Computed values

monoclinic InRh in C2/m by r2SCAN → formation energy from the elements -0.38 eV per atom
monoclinic SnS in P2₁/m, at the lattice parameters of SnSe by rVV10 → average electron effective mass 0.22 m0 [experiment: unstrained SnS (Pnma): electron mass 0.45 m_e (density-of-states, approximate)]
tetragonal AgHfSi₂ in P4/nmm by OFR2 → volume 16.4 Å³/atom
monoclinic C₄MnNTe₅ in C2/c by r²SCAN+D3(BJ) → magnetic moment per atom 0.14 μB/atom
Y2ScGaO6 in R-3 by LDA+U (remark: doubtful) → harmonic average of the effective mass of holes over crystal directions 1.477 m0
rhombohedral AlInZn₃Se₆ in R3, biaxial ε_∥ = -1.5%, (0001) plane by HSE06 → volume 24.5 Å³/atom
Ge5Si4C in Imm2, at 2.5 GPa by r2SCAN → a 3.727 Å, unit-cell parameter b 3.771 Å, c-axis lattice parameter 26.62 Å, ρ 4.328 g/cc, average nearest-neighbor distance ⟨d_NN⟩ 2.269 Å, minimum first-shell coordination distance d_min of Ge 2.167 Å
Mn2Co4Pd in R3m by MACE-MPA-0 (machine-learned potential) → G_VRH 75.43 GPa, E_VRH 191.5 GPa, elastic stiffness constant C11 258.6 GPa, elastic stiffness constant C12 84.19 GPa, elastic stiffness constant C13 67.65 GPa, elastic stiffness constant C33 290.5 GPa